crystal & symmetry & functional & remark & result \\
\hline
VCs$_2$Cl$_4$F$_2$ & C2/m & r²SCAN+rVV10 & - & largest atomic moment 0.73 μB; magnetisation 0.00 T; lead of parallel spins over the best other order -1 meV per magnetic atom \\
Fe$_4$BP & P$\bar{6}$ & r2SCAN & - & largest atomic moment 2.47 μB; magnetisation 1.64 T; size of the spin polarisation at Fermi level 59 %; lead of parallel spins over the best other order 71 meV per magnetic atom \\
FeNdGe$_3$ & I4mm & r2SCAN & 4f moments left out & largest atomic moment 1.46 μB; magnetisation 0.12 T; size of the spin polarisation at Fermi level 0.0 %; lead of parallel spins over the best other order 23 meV per magnetic atom \\
Ag2ZnFeO4 & P2/m & r2SCAN & the magnetic order is undecided & largest atomic moment 3.22 μB; magnetisation 0.48 T; size of the spin polarisation at Fermi level 100 %; lead of parallel spins over the best other order -1 meV per magnetic atom \\
NiYb$_2$H & Cmcm & r2SCAN & the magnetic order is undecided & largest atomic moment 0.28 μB; magnetisation 0.05 T; size of the spin polarisation at Fermi level 64 %; lead of parallel spins over the best other order 0.0 meV per magnetic atom \\
Eu$_2$PH & R$\bar{3}$m & r2SCAN & - & largest atomic moment 6.74 μB; magnetisation 1.77 T; size of the spin polarisation at Fermi level 100 %; lead of parallel spins over the best other order 27 meV per magnetic atom \\
EuGeSi & P$\bar{3}$m1 & r2SCAN & - & largest atomic moment 6.77 μB; magnetisation 0.00 T; size of the spin polarisation at Fermi level 0.0 %; lead of parallel spins over the best other order -17 meV per magnetic atom \\
FeMnS$_2$ & Pna2$_1$ & r2SCAN & - & largest atomic moment 4.09 μB; magnetisation 0.14 T; lead of parallel spins over the best other order -215 meV per magnetic atom \\